Calculated properties

Calculations on an O atom (bonded to 1 In, 1 Ga and 2 Zn; 2.36 Å from the defect) at interstitial H (charge +1; as a hydroxyl; nearest metals Ga at 2.4 Å, Zn at 2.5 Å, Zn at 2.6 Å, In at 2.9 Å and Zn at 2.9 Å) in amorphous InGaZnO4 (cooled at 270 K/ps) with LAK on r²SCAN geometries (remark: such values missed their lab check; a learned potential made the glass; includes a lasting rearrangement of the glass) yield a ¹⁷O quadrupole coupling constant (C_Q) of 3.39 MHz.